DFT results

compound; symmetry; functional; K0 [GPa]
Ca6TaO8; Fm-3m, No. 225; DFT-r2SCAN; 110
SnNb2O7; C2/c, No. 15; DFT-r2SCAN; 136
Mg4Al6O12Se; I-43m, No. 217; DFT-r2SCAN; 107
Ni12Zn4C3; Im-3m, No. 229; DFT-r2SCAN; 205